DFT results

Crystal	Symmetry	Functional	Remark	Net moment [μB per atom]	observed
Pt	Fm-3m	GGA-PBEsol	-	0.00	-
A15 V3Ga	-	rev-vdW-DF2	-	0.00	-
hexagonal NbCo3	P6_3mc, hexagonal	BLYP	-	0.56	NbCo3 (C15, Fd-3m): saturation moment per atom = 0.128 μB
Mn3Al2Si3O12	Ia-3d	revPBE+D3	D3 may have made this false; in its own antiferromagnetic order	0.00	-
tetragonal Mn3Ta2O8	I4_1/a, tetragonal	PBE+U	in its own antiferromagnetic order	0.00	-
tetragonal MnNi	P4/mmm, tetragonal	GGA-PBEsol	in its own antiferromagnetic order	0.00	-
triclinic CuWO4	-	vdW-DF3-opt2	in its own antiferromagnetic order	0.00	-
CsCl-type HfRu	-	SCAN	-	0.00	-